Within HSE06 on r2SCAN+rVV10 geometries, a Pca2_1 HfO2 (011) slab in vacuum (8 cation layers) (polar axis c, in-plane lattice relaxed, with areas as cut, with 1 × (OH⁻ added on the positive face and H⁺ added on the negative face) per 37 Å² cell) (remark: not checked against measurements; sensitive to the arrangement of H; the k-mesh can miss a band edge) is found to have an ionisation energy (polarization's positive face) of 7.87 eV, an ionisation energy (polarization's negative face) of 6.69 eV, an electron affinity (polarization's positive face) of 2.50 eV, an electron affinity (polarization's negative face) of 1.32 eV and a calculated band gap (counting any surface states) of 5.37 eV.

a Pca2_1 ZrO2 (010) slab in vacuum (6 cation layers) (c-axis polarization, 1 NH3 added to each side of the slab, in-plane cell area 27 Å²) was studied in HSE06 on r2SCAN+rVV10 geometries (remark: not checked against measurements; sensitive to the arrangement of H; the k-mesh can miss a band edge), where its ionisation energy (mean of both faces) equals 6.19 eV, its electron affinity (mean of both faces) equals 0.85 eV and its calculated band gap (counting any surface states) equals 5.34 eV.

Within r2SCAN+rVV10, a slab model of the orthorhombic Pbcn Hf0.5Zr0.5O2 (100) surface (free-standing, 6 cation layers) (Miller indices referred to a 4.9 × 5.7 × 5.2 Å cell, alternating Hf and Zr planes, 2 H2O adsorbed per 30 Å² cell on each surface) (remark: the same calculation in HSE06 missed its lab check; sensitive to the arrangement of H; the k-mesh can miss a band edge) is found to have an ionisation energy (from the bulk band edge, mean of both faces) of 7.50 eV.